Calculated properties

At the PBEsol, with HSE06's band energies level, orthorhombic LiAl₃SnSb₂ in Imm2 (carriers: holes) shows a hole mobility along the highest-mobility axis (full matrix elements) of 660 cm²/(V s), a p-type weighted mobility of 150 cm²/(V s), a hole transport lifetime τ_tr of 120 fs, a p-type Seebeck coefficient magnitude predicted by that model for 10¹⁸ carriers/cm³ of 350 uV/K, a ρ_acoustic/ρ_total for holes, to the nearest 5% of 20 % and a HSE06 valence-band density-of-states mass of 0.38 m0.